DFT results

crystal  symmetry  system  theory  result  lab value
Mo₂GaC  R3m  N_C, 1 in every 7 substituted  r²SCAN  lattice constant a 3.012 Å; lattice constant c 20.02 Å; mean distance from the doped site to its 6 nearest neighbours 2.118 Å; change in volume per atom -0.281 %  -
L12 Fe₃Ga  Pm3̄m  Au_Fe, 1 in every 24 substituted  r²SCAN  lattice constant a 3.669 Å; mean distance from the doped site to its 12 nearest neighbours 2.656 Å; change in volume per atom 2.280 %  -
CdSe  Fm-3m  Pt substituting for Cd, 1 in 27  r²SCAN  lattice constant a 5.678 Å; mean distance from the doped site to its 6 nearest neighbours 2.583 Å; change in volume per atom -0.375 %  -
tetragonal FeSi₂  -  Os_Fe, 1 in every 8 substituted  r²SCAN  lattice constant a 2.713 Å; lattice constant c 5.116 Å; mean distance from the doped site to its 8 nearest neighbours 2.445 Å; change in volume per atom 2.583 %  -
Hf₄GaGeC₂  P6̄m2  -  r²SCAN  lattice constant a 3.290 Å; lattice constant c 13.66 Å; density 11.41 g/cm³; mean distance to the nearest neighbour 2.425 Å; shortest distance between two atoms 2.271 Å  -
Zn₂Si₂P₃As  C2  S_As, 1 in every 4 substituted  r²SCAN  lattice constant a 11.81 Å; lattice constant b 5.398 Å; lattice constant c 5.447 Å; mean distance from the doped site to its 4 nearest neighbours 2.420 Å; change in volume per atom -0.771 %  -
LaRh₂ZnSi  P4/nmm  -  r²SCAN  lattice constant a 4.110 Å; lattice constant c 10.59 Å  -
CdSnP₂  P4̄m2  -  r²SCAN  lattice constant a 4.114 Å; lattice constant c 6.015 Å; density 4.779 g/cm³; mean distance to the nearest neighbour 2.544 Å; mean distance from P to its 4 nearest neighbours 2.548 Å  CdSnP2 (chalcopyrite, I-42d): density = 4.85 g/cm³ (298 K, X-ray)